Formula, Symmetry, Method, Remark, ΔE_mix vs. Cm Si₄CGe₃ and Cm Si₄CSn₃ [meV/atom]
Si₄CSnGe₂, Cm, MACE-MPA-0 (machine-learned potential), doubtful: the cell and its end members may not have kept one structure, 57.19
Si₄CSn₂Ge, Cm, r²SCAN, doubtful: the cell and its end members may not have kept one structure, 135.6